Calculated properties

Crystal, Space group, Functional, Remark, Total magnetic moment per atom [μB per atom]
tetragonal YIn3O3, P4/nmm, r2SCAN, -, 0.00
La3Ag3Al2, P21/m, r2SCAN, the magnetic order is undecided, 0.04
monoclinic Cu3Mg2OsO6, C2/m, r²SCAN+U, -, 0.00
triclinic Al3TiO5N, P1, r2SCAN, -, 0.00
MoOF2, C2, r²SCAN+U, -, 0.33
hexagonal MgBeC, P6_3/mmc, r²SCAN+rVV10, -, 0.00
monoclinic Ca2NiAg, C2/m, r2SCAN, the magnetic order is undecided, 0.03
orthorhombic TaCoSi2, Immm, r2SCAN, -, 0.00
tetragonal Rh3V2O10, P-42_1m, r²SCAN+rVV10, the magnetic order is undecided, 0.06
triclinic SiSeF8, P-1, r²SCAN+rVV10, -, 0.00
BaIn2BiSb, P2/m, r²SCAN+rVV10, -, 0.00
cubic V4(BO4)(PO4), F-43m, r²SCAN+U, -, 0.00